At the PET-OMAD-S (machine-learned potential) level, molybdenum (Mo) shows an isotropic shear modulus μ (Hill approximation) of 92.32 GPa, a Young's modulus (Voigt–Reuss–Hill average) of 247.5 GPa, an elastic constant C$_{11}$ of 425.0 GPa, an elastic constant C$_{12}$ of 175.3 GPa and an elastic constant C$_{44}$ of 75.31 GPa. Experiment gives it a shear modulus of 126 GPa (polycrystal, 293 K), a Young's modulus of 343 GPa (bcc), a C11 of 455 GPa (single crystal), a C12 of 176 GPa (single crystal, 293 K, ultrasonic) and a C44 of 110 GPa (bcc).

At the r²SCAN level, PtRuNi$_{2}$Si$_{4}$ (Pm, no. 6) shows a density of states within about 0.2 eV of the Fermi energy of 0.269 states/eV per atom.

At the GLLB-SC level, Zn$_{2}$STe (P$\bar{4}$m2, no. 115) shows an electron effective mass m* of 0.14 m₀.

According to revPBE, indium bismuthide (InBi) (P4/nmm, no. 129) has a density of states within about 0.2 eV of the Fermi energy of 0.297 states/eV per atom and an average band velocity magnitude at E$_{F}$ of 6.402 10⁵ m/s.

At the MEAM (force field) level, MnFe2Ni9 (P4/mmm) (+3% biaxial strain in the (110) plane, other dimensions held) shows an E(ε) − E(0) of 24.60 meV/atom and an average in-plane stress (σ$_{xx}$ + σ$_{yy}$)/2 (tensile > 0) of 10.80 GPa.

At the PET-OMat-S (machine-learned potential) level, Hf3CN2 (Immm) shows a B$_{0}$ of 248 GPa.

According to PET-OMat-S (machine-learned potential), PtNiCu$_{2}$ (C2/m, no. 12) (at a pressure of 1.5 GPa) has a lowest optical phonon frequency at Γ (imaginary shown as negative) of 107.3 cm^-1.

According to PET-OMat-S (machine-learned potential), VTaNbC$_{3}$ (C2/m, no. 12) (C2/m chemical order, 56% hetero-pairs) has an E$_{rel}$ (reference: C2/m ordering, 67% unlike pairs) of -0.884 meV/atom.

At the GGA-PBEsol level, CsAgF$_{3}$ (I4/mcm, no. 140) (biaxial ε$_{∥}$ = -3.6%, (100) plane) shows a calculated VBM–CBM gap of 0.0 eV.

According to GGA-PBEsol, ErLiH$_{2}$F$_{2}$ (R3m, no. 160) (at a pressure of 8 GPa) has a mean atomic volume of 10 Å3/atom.

At the GGA-PBE level, lithium aluminum oxide (LiAlO$_{2}$) (P4$_{1}$2$_{1}$2, no. 92) (+1.6% biaxial strain in (001), no Poisson relaxation) shows a directional harmonic mean hole mass ⟨1/m$_{h}$*⟩⁻¹ of 2.598 m₀, an E(ε) − E(0) of 3.234 meV/atom and an average in-plane stress (σ$_{xx}$ + σ$_{yy}$)/2 (tensile > 0) of 2.872 GPa.

According to GGA-PBE, Hf$_{2}$CrN$_{3}$ (P$\bar{3}$m1, no. 164) has a ρ$_{calc}$ of 11.58 g/cm^3, a mean nearest-neighbour (NN) spacing of 2.195 Å, a unit-cell parameter a of 3.153 Å, a length of lattice vector c of 15.02 Å and a ⟨d$_{NN}$⟩ (Cr site, 6-fold coordination) of 2.141 Å.